DFT results

Formula & Space group & System & Method & Surface energy [J m⁻²] \\
\hline
TaNb & Cmmm & (010) surface, 7.0 Å film & PET-OMAD-S (machine-learned potential) & 2.30 \\